DFT results

Formula	Space group	System	Functional	Remark	Result
Si13C	Imm2	Si_{i}^{0}, 28-atom cell	HSE06	-	calculated HOMO-LUMO energy gap ΔEHL 0.000 eV
ZrSe3	P21/m	Sn substituting for Se (site 2 of 3), 1 in 24	r2SCAN+D3(BJ)	-	calculated HOMO-LUMO energy gap ΔEHL 0.000 eV
MnBi2GeS6	R3	V_{Bi}^{0} (site 1 of 2), 30-atom cell	rMS-RPBEl	not the ground state; doubtful: the cells may differ in a second way, such as a distortion that only some of them made, so their differences needn't come from the stated change	calculated HOMO-LUMO energy gap ΔEHL 0.151 eV
Pb3SSe2	P-1	V_{Pb}^{0} (site 3 of 4), 24-atom cell	LDA	-	calculated HOMO-LUMO energy gap ΔEHL 0.000 eV
Hg5ZnS3Se3	P3m1	-	vdW-DF	-	calculated HOMO-LUMO energy gap ΔEHL 0.000 eV
rocksalt SnTe	Fm-3m	-	PBEsol+U+SOC	-	calculated HOMO-LUMO energy gap ΔEHL 0.192 eV
ordered Ga0.25Al0.75As	R3m	Pb_{Al} (site 4 of 6), 1 in 18	PBEsol	-	calculated HOMO-LUMO energy gap ΔEHL 0.000 eV
Ni2SiO4 spinel	-	F_{O}, 1 in 16	HISS	-	calculated HOMO-LUMO energy gap ΔEHL 2.585 eV; total magnetization of the cell 15 μB; maximum spin magnetic moment on a single atom 1.777 μB
RbAlC2O6	R-3	Co_{Al}, 1 in 4	HSE06	-	calculated HOMO-LUMO energy gap ΔEHL 2.694 eV; total magnetization of the cell 4 μB; maximum spin magnetic moment on a single atom 3.196 μB
Cu2ZnGeTe4	I-4	In_{Ge}, 1 in 5	r²SCAN	-	calculated HOMO-LUMO energy gap ΔEHL 0.000 eV
Mn2Cr3AlS8	R-3m	neutral Mn-on-Cr antisite, 28-atom cell	PBEsol	-	calculated HOMO-LUMO energy gap ΔEHL 0.000 eV
LaScFe2O6	R3	-	AM05	doubtful: the moment doesn't fit the electron count, so bands are partly filled on this k-mesh	calculated HOMO-LUMO energy gap ΔEHL 0.000 eV
ordered Sn0.125Ge0.125Si0.75	Amm2	Ge_{Si}^{0} (next to 2 Ge and 2 Si), 64-atom cell	GFN1-xTB (tight binding)	-	calculated HOMO-LUMO energy gap ΔEHL 0.000 eV
ordered Sn0.3Ge0.1Si0.6	R3m	-	r2SCAN+rVV10	-	calculated HOMO-LUMO energy gap ΔEHL 0.088 eV
Sr2CuF6	Cmce	Al substituting for Cu, 1 in 4	HSE06	-	calculated HOMO-LUMO energy gap ΔEHL 2.359 eV; total magnetization of the cell 2 μB; maximum spin magnetic moment on a single atom 0.824 μB
ordered Ga0.4Al0.6As0.8Sb0.2	Imm2	As_{Al}^{0} (site 1 of 3), 30-atom cell	PBEsol	-	calculated HOMO-LUMO energy gap ΔEHL 0.115 eV